Computed values

Y₂In₂GaN₅ (space group R3̄m)
functional: DFT (PBEsol)
remark: without LO-TO splitting
ω_max(Γ): 577 cm-1

Ta₃W₆NbNi₂ (space group Immm)
functional: DFT (PBEsol)
remark: without LO-TO splitting
ω_max(Γ): 250 cm-1